With PET-OMat-S (machine-learned potential), we obtain for Ni4Bi2Sb2AsP3 (P1) an atomic volume of 18 Å³ per atom.
With HSE06, we obtain for InAl4N4As (I-4) an atomic volume of 13 Å³ per atom.